HSE06 on r2SCAN geometries predicts that a Ga atom (bonded to 4 O; to 5 O without the defect; 3.81 Å from the defect) at an O vacancy (charge +2; the missing O was bonded to 3 Ga; nearest metals Ga at 1.9 Å, Ga at 2.2 Å, Ga at 2.8 Å, Ga at 3.0 Å and Ga at 3.3 Å) in In-Ga-O in the amorphous phase (In:Ga at. ratio 1:5) (remark: such values missed their lab check; a learned potential made the glass; includes a lasting rearrangement of the glass) has a quadrupole coupling C_Q of ⁷¹Ga of -28.2 MHz. r2SCAN meta-GGA gives a Ga atom (bonded to 4 O; 3.22 Å from the defect) at an O vacancy (charge +2; the missing O was bonded to 2 Ga and 1 Zn; nearest metals Zn at 1.9 Å, Ga at 2.5 Å, Ga at 2.8 Å, Ga at 2.8 Å and Ga at 3.2 Å) in Ga-Zn-O in the amorphous phase (Ga:Zn at. ratio 2:1) (remark: such values missed their lab check; a learned potential made the glass) a quadrupole coupling C_Q of ⁷¹Ga of 14.8 MHz and a field-gradient asymmetry η of 0.64. r2SCAN meta-GGA predicts that a Ga atom (bonded to 5 O; 3.85 Å from the defect) at an O vacancy with one H 2.4 Å away (charge -1; as H on metal; the missing O was bonded to 3 Ga; the metals nearest to the vacant site are Ga at 1.5 Å, Ga at 1.7 Å, Ga at 2.1 Å, Ga at 3.1 Å and Zn at 3.4 Å) in Ga-Zn-O in the amorphous phase (Ga:Zn at. ratio 5:1) (remark: such values missed their lab check; a learned potential made the glass; metals trap two of the electrons; the sign means little, as η is near 1) has a quadrupole coupling C_Q of ⁷¹Ga of -8.0 MHz and a field-gradient asymmetry η of 0.98. r2SCAN with semicore states gives a Ga atom (bonded to 4 O at 1.83 to 1.89 Å) in In-Ga-O in the amorphous phase (In:Ga at. ratio 1:2) (defect-free, melt-quenched sample 5) (remark: such values missed their lab check; a learned potential made the glass; the sign means little, as η is near 1) a quadrupole coupling C_Q of ⁷¹Ga of -19.8 MHz. HSE06 on r2SCAN geometries gives a Ga atom (bonded to 4 O; 3.28 Å from the defect) at an O vacancy holding one H (charge +1; as H on metal; the missing O was bonded to 1 In, 1 Ga and 1 Zn; nearest metals Ga at 1.9 Å, In at 2.2 Å, Zn at 2.2 Å, Ga at 3.4 Å and Ga at 3.6 Å) in amorphous mixed oxide of indium, gallium and zinc in the atomic proportions 1:4:1 (remark: such values missed their lab check; a learned potential made the glass) a quadrupole coupling C_Q of ⁷¹Ga of 18.0 MHz. LAK on r2SCAN geometries predicts that a Ga atom (bonded to 4 O at 1.82 to 1.89 Å) (the lower in coupling of 2 such) in Ga-Zn-O in the amorphous phase (Ga:Zn at. ratio 1:1) (defect-free, melt-quenched sample 6) (remark: such values missed their lab check; a learned potential made the glass) has a quadrupole coupling C_Q of ⁷¹Ga of 14.7 MHz. r2SCAN meta-GGA predicts that a Ga atom (bonded to 5 O; 3.26 Å from the defect) at interstitial H (charge -1; as a hydroxyl; nearest metals Ga at 2.4 Å, Ga at 2.5 Å, Ga at 2.7 Å, Ga at 3.3 Å and Ga at 3.3 Å) in a-Ga2O3 (remark: such values missed their lab check; a learned potential made the glass; metals trap two of the electrons; includes a lasting rearrangement of the glass) has a quadrupole coupling C_Q of ⁷¹Ga of 11.3 MHz and a field-gradient asymmetry η of 0.45. LAK on r2SCAN geometries predicts that a Ga atom (bonded to 4 O; 3.05 Å from the defect) at interstitial H (charge -1; as H on metal; nearest metals Zn at 1.6 Å, Zn at 1.6 Å, Ga at 3.0 Å, Zn at 3.5 Å and Zn at 3.6 Å) in Ga-Zn-O in the amorphous phase (Ga:Zn at. ratio 1:2) (remark: such values missed their lab check; a learned potential made the glass; usually not the lowest form at this charge; includes a lasting rearrangement of the glass) has a quadrupole coupling C_Q of ⁷¹Ga of -11.6 MHz. r2SCAN meta-GGA gives a Ga atom (neighbours O at 1.79, 1.84, 1.88 and 1.89 Å; nearest metal Ga at 2.96 Å; 1.93 Å from the defect) at an O vacancy (charge +2; the missing O was bonded to 1 In and 2 Ga; nearest metals Ga at 1.9 Å, Ga at 2.3 Å, In at 2.5 Å, In at 3.0 Å and Ga at 3.2 Å) in amorphous mixed oxide of indium, gallium and zinc in the atomic proportions 2:3:1 (remark: such values missed their lab check; a learned potential made the glass) a quadrupole coupling C_Q of ⁷¹Ga of 19.6 MHz and a field-gradient asymmetry η of 0.41. HSE06 on r2SCAN geometries gives a Ga atom (bonded to 4 O; 3.90 Å from the defect) at an O vacancy with one H 3.7 Å away (charge -1; as H on metal; the missing O was bonded to 1 In and 2 Zn; the metals nearest to the vacant site are In at 1.7 Å, Zn at 1.8 Å, Zn at 1.9 Å, Zn at 2.5 Å and Zn at 3.2 Å) in a-InGaZnO4 at a low density of 5.24 g/cm³ (remark: such values missed their lab check; a learned potential made the glass; metals trap two of the electrons, and in HSE06 such forms are almost never as stable as charge +1; the sign means little, as η is near 1) a quadrupole coupling C_Q of ⁷¹Ga of 15.8 MHz. LAK on r2SCAN geometries gives a Ga atom (bonded to 4 O; 2.98 Å from the defect) at an O vacancy holding two H (charge 0; as two H on metals; the missing O was bonded to 3 Ga; nearest metals Ga at 1.6 Å, Ga at 2.1 Å, Ga at 2.4 Å, In at 3.3 Å and Ga at 3.4 Å) in In-Ga-O in the amorphous phase (In:Ga at. ratio 1:1) (remark: such values missed their lab check; a learned potential made the glass; includes a lasting rearrangement of the glass; the sign means little, as η is near 1) a quadrupole coupling C_Q of ⁷¹Ga of 16.3 MHz. r2SCAN meta-GGA gives a Ga atom (bonded to 4 O; 3.57 Å from the defect) at an O vacancy (charge +2; the missing O was bonded to 3 In and 1 Zn; nearest metals In at 2.2 Å, In at 2.4 Å, In at 2.4 Å, Zn at 2.9 Å and Ga at 3.5 Å) in amorphous In-Ga-Zn oxide (In:Ga:Zn = 2:1:1) (remark: such values missed their lab check; a learned potential made the glass; includes a lasting rearrangement of the glass) a quadrupole coupling C_Q of ⁷¹Ga of 18.8 MHz and a field-gradient asymmetry η of 0.14.